{"formula": "substrate-free ZrO₂ film 6 cation layers thick, cut parallel to the (101) plane of the tetragonal P42/nmc crystal", "case": "indexed on a 3.6 × 3.6 × 5.2 Å cell, bare, doped with 1 Mg for Zr and 1 O vacancy per 45 Å² cell, dopants in the outermost cation layer", "xc": "r2SCAN on r2SCAN+rVV10 geometries", "remark": "the same calculation in r2SCAN+rVV10 missed its lab check; the doped film is only metastable with the dopants in the middle; includes a rearrangement of a face with the dopants in the middle", "Mg segregation energy relative to the central layer of the film, negative for favorable segregation [eV per Mg]": -1.032}